Simulation summary

With PBE+D3(BJ), we obtain for WHfMo2S5Se3 (Pm) a formation energy of -0.93 eV/atom.

With DFT (PBEsol), we obtain for InAu₂Bi (P-6m2) a formation energy of -0.15 eV/atom.

With PET-OMAD-S (machine-learned potential), we obtain for a 2D sheet of TiPtSe₃Te (Cm) (1 layer) (remark: doubtful: it includes the strain energy of another functional's geometry) a formation energy of -0.68 eV/atom.

Calculations on AgAlTe2 (I-42d) with SCAN (remark: doubtful: it includes the strain energy of another functional's geometry) yield a formation energy of -0.38 eV/atom.

Calculations on K₃NaTe₂ (P-4m2) with SCAN yield a formation energy of -1.12 eV/atom.

Calculations on Cs₃Sn₂PbI₉ (P-3m1) with BLYP+D3 yield a formation energy of -1.67 eV/atom.

Calculations on CdZn₄Te₅ (R3m) with DFT (LDA) (remark: doubtful: it includes the strain energy of another functional's geometry) yield a formation energy of -0.24 eV/atom.

With DFT (r2SCAN), we obtain for a 2D sheet of Sn₂GeTe₂Se₄ (remark: doubtful: it includes the strain energy of another functional's geometry) a formation energy of -0.20 eV/atom.

Calculations on Ta₄Si₃C (Pm-3m) with DFT (PBEsol) (remark: doubtful: it includes the strain energy of another functional's geometry) yield a formation energy of 0.09 eV/atom.

With r2SCAN+D3(BJ), we obtain for a sheet of Hf2SSe3 (Pm) (1 layer) a formation energy of -1.56 eV/atom.

With DFT (PBE), we obtain for RhTaO₄ (I4₁md) (remark: doubtful: it includes the strain energy of another functional's geometry) a formation energy of -1.88 eV/atom.

With MACE-MPA-0 (machine-learned potential), we obtain for CdPb (R-3m) a formation energy of 0.05 eV/atom.

With r2SCAN+D3(BJ), we obtain for a 2D sheet of Hf₃Se₅S (P31m) (1 layer) a formation energy of -1.54 eV/atom.

With DFT (LDA), we obtain for SrMgF₄ (Cmc2₁) (remark: doubtful: it includes the strain energy of another functional's geometry) a formation energy of -4.09 eV/atom.

With MACE-MPA-0 (machine-learned potential), we obtain for a 2D sheet of alpha-SnO (1 layer) (remark: doubtful: it includes the strain energy of another functional's geometry) a formation energy of -1.35 eV/atom.

With PBE+D3(BJ), we obtain for AlGa₃B₄N₄As₄ (P-6m2) a formation energy of 0.09 eV/atom.

Calculations on VSi₃C₄ (P3m1) with MACE-MPA-0 (machine-learned potential) yield a formation energy of -0.15 eV/atom.

Calculations on TiCl₄ (P2/c) with PBE+D3(BJ) yield a formation energy of -1.68 eV/atom.

With WC, we obtain for HfIr₃Rh₃As₄ (Amm2) (remark: doubtful: it includes the strain energy of another functional's geometry) a formation energy of -0.36 eV/atom.

With DFT (PBEsol), we obtain for InGaZnO₄ (R3m) a formation energy of -1.72 eV/atom.

Calculations on CoSbO₄ (I-4m2) with DFT (PBE) (remark: doubtful) yield a formation energy of -1.13 eV/atom.

Calculations on Zr₂Br₃Cl₅ (P1) with PBE+D3(BJ) yield a formation energy of -1.81 eV/atom.

With SevenNet-0 (machine-learned potential), we obtain for Ga₃Al₂Sb₅ (R3m) a formation energy of -0.16 eV/atom.

Calculations on Fe₂InSb (P2₁) with DFT (PBE) (remark: doubtful: it includes the strain energy of another functional's geometry) yield a formation energy of 0.28 eV/atom.